Within BEEF-vdW on rev-vdW-DF2 geometries, an ordered monolayer of C6H6O (R-OH → RO* + H*, R = phenyl, H* on a surface anion) on bare monoclinic ZrO2(-111) substrate (molecules packed at 2.25 per nm², 1 to a cell) (remark: this kind of calculation missed its lab check; such changes were mostly too negative) is found to have a ΔΦ (vacuum level shift, no band bending) of -0.44 eV.